{"formula": "wurtzite gallium nitride", "case": "S–vacancy defect pair (S_{N}–V_{N}), charge +1, spin 1/2, about C1 symmetry, nucleus: Ga with 2 N at 1.95 Å, 1 S at 2.34 Å and 1 Ga at 2.62 Å, 3.16 Å from the atom with the most spin", "xc": "r²SCAN on HSE06 geometries", "⁶⁹Ga quadrupolar coupling constant C_Q [MHz]": 36.7, "spin density integrated over the atom's Voronoi cell [electrons]": 0.142}